Calculations on MgH4S2I2 in Cmm2 with r2SCAN+rVV10 yield a V_zz(I) of -14.9 ×10²¹ V/m², an electric field gradient asymmetry η at the iodine nucleus of 0.25, a modulus of the iodine nuclear quadrupole coupling e²Qq/h of 247 MHz and a highest pure quadrupole resonance frequency of iodine of 73.3 MHz.
With r2SCAN+rVV10 shifted to the HSE06 gap, we obtain for Rb2Eu2BiSb in P4mm a n_o(589 nm) of 2.19 and a n_c(589 nm) of 2.44.
With r2SCAN, we obtain for strontium rhodium antimonide (SrRh2Sb2) in C2/m a G of 32.7 GPa, a Young's modulus (Y) of 85.7 GPa, a ν of 0.31, a D_calc of 7.71 g/cc, a B of 72.1 GPa and a universal elastic anisotropy index of 0.88.
Calculations on Ni6Rh2Zn in C2/m with r2SCAN yield a second-order elastic constant C11 of 335 GPa, a second-order elastic constant C12 of 174 GPa, a second-order elastic constant C13 of 129 GPa, a second-order elastic constant C22 of 284 GPa, a second-order elastic constant C23 of 181 GPa and a second-order elastic constant C33 of 325 GPa.
Calculations on intermetallic Sc2MnGa8 in P4/mmm with r2SCAN yield a ΔE_f of -0.41 eV per atom.
With r2SCAN+rVV10, we obtain for potassium barium niobium arsenide (K5BaNbAs4) in Cc a per-atom electron population of the occupied K(3p) states of 6.0, an occupied K 3p band centre relative to the VBM of -14.37 eV, a per-atom electron population of the occupied Ba(5p) states of 6.0, an occupied Ba 5p band centre relative to the VBM of -13.16 eV, a per-atom electron population of the occupied Nb(4d) states of 4.1 and a per-atom electron population of the occupied As(4s) states of 1.7.
With r2SCAN, we obtain for BaSi(PO4)2 in C2/m an average electron effective mass of 0.54 m₀.
With r2SCAN, we obtain for Y4GeSiS2 in I-4m2 a V_zz(Ge) of -0.54 ×10²¹ V/m², an electric field gradient asymmetry η at the germanium nucleus of 0.00, a modulus of the germanium nuclear quadrupole coupling e²Qq/h of 2.56 MHz, a highest pure quadrupole resonance frequency of germanium of 0.426 MHz, a V_zz(Si) of -0.39 ×10²¹ V/m² and an electric field gradient asymmetry η at the silicon nucleus of 0.00.